With HSE06, we obtain for TaTiGe2Si2 (C2) (on the lattice of ZrTiGe2Si2) a D(E) averaged from about 0.2 eV below to about 0.2 eV above EF of 0.266 states/eV per atom. Calculations on LaIn (Imma) with PBEsol yield a D(E) averaged from about 0.2 eV below to about 0.2 eV above EF of 0.554 states/eV per atom, an avg. Fermi velocity vF of 4.554 10⁵ m/s, an isotropically averaged Drude plasma energy of 3.596 eV and an orientation-averaged ρλ product of 21.95 10⁻¹⁶ Ω m². With LDA, we obtain for AuPt3 (Pmmm) (on the lattice of RhPt3) a D(E) averaged from about 0.2 eV below to about 0.2 eV above EF of 1.318 states/eV per atom and an avg. Fermi velocity vF of 3.410 10⁵ m/s. Calculations on TiCr5 (C2/m) (-0.8% biaxial strain in the (010) plane) with r2SCAN yield a D(E) averaged from about 0.2 eV below to about 0.2 eV above EF of 0.611 states/eV per atom, an E(ε) − E(0) of 1.758 meV/atom and an average in-plane stress (tensile positive) of -2.829 GPa.